Calculated properties

HSE06 predicts that cubic InMoF₆ [No. 225] has a calculated bandgap energy of 3.1 eV.

HSE06 predicts that monoclinic C₆H₁₂O₄ [No. 13] has a calculated bandgap energy of 6.8 eV.

r²SCAN predicts that monoclinic PdPO₄·H₂O [No. 15] has a calculated bandgap energy of 1.2 eV.

HSE06 predicts that SrMg14VO16 [Pmmm] has a calculated bandgap energy of 2.3 eV.